Simulation summary

LaYAl2O6 [R32], +1.2% uniaxial strain along [11-20] by PBEsol (remark: without LO-TO splitting) -> highest phonon wavenumber at q = 0 (without LO–TO splitting) 743 cm-1
Zn₃CdSe₂Te₂ [Pm], pressure: 0.5 GPa by r²SCAN (remark: doubtful) -> harmonic average of the effective mass of holes over crystal directions 0.484 m₀
In₂SeS, sheet, +1.5% in-plane biaxial strain by optB88-vdW (remark: doubtful) -> ionization potential (IP) 6.13 eV
Al₂Sc₂YN₅ [R3m] by PBE -> calculated minimum direct band gap 1.280 eV
PbCu₂CaSe₄ [I4̄] by MACE-MPA-0 (machine-learned potential) (remark: without LO-TO splitting) -> highest phonon wavenumber at q = 0 (without LO–TO splitting) 198 cm-1
Zn₂SSe [P3m1], under biaxial strain of -1.5% in the (0001) plane by LDA -> lattice strain Δd/d_0 of the (0001) planes 0.961 %
In [Im-3m] by PBE -> average DOS within approximately ±0.2 eV of the Fermi level 0.486 states/eV per atom, average band velocity magnitude at E_F 14.18 10⁵ m/s, second-order elastic constant C11 34.10 GPa, second-order elastic constant C12 34.94 GPa, second-order elastic constant C44 9.27 GPa
MnZnS₂ [P3m1] by PBE -> theoretical density 3.598 g/cm³, mean nearest-neighbour (NN) spacing 2.386 Å, cell parameter a 3.912 Å, c-axis length 12.85 Å, mean distance between the zinc site and the 4 closest atoms 2.378 Å
MnCu₃ [Pmmm], under biaxial strain of -1.5% in the (001) plane by PBEsol -> magnetic moment 0.00 μ_B/atom
MoCrS4 [P-6m2] by GW (G0W0@PBE) -> calculated VBM–CBM gap 0.88 eV
Si₃C₂Ge [P6₃mc] by r²SCAN (remark: doubtful: the average over energy may be far from the value at the Fermi level itself, and can even change the other way) -> average DOS within approximately ±0.4 eV of the Fermi level 0.250 states/eV per atom
Sn2PbSi [R3m] by r2SCAN+rVV10 -> average DOS within approximately ±0.2 eV of the Fermi level 0.087 states/eV per atom
MoWTe₄ [P3̄m1], uniaxial [0001] strain of -2% by rev-vdW-DF2 -> cell volume per atom 25.0 Å³/atom
GeC, sheet by MS2 -> electron affinity (EA) 2.63 eV
silver, pressure: 4 GPa by optB88-vdW -> average DOS within approximately ±0.2 eV of the Fermi level 0.267 states/eV per atom, average band velocity magnitude at E_F 14.27 10⁵ m/s
ZnMg₃O₄ [P3m1] by LDA -> lowest zone-centre optic mode frequency (negative when imaginary) 93.46 cm-1, direction-averaged optical dielectric constant 3.332, n_∞ (orientational average) 1.825, birefringence Δn (n_e − n_o) -0.017